crystal, symmetry, functional, ΔEf [eV atom⁻¹]
LaAg35, P4/mmm, r²SCAN, 0.01
cubic K2W3S4, Pm-3m, r²SCAN, -0.75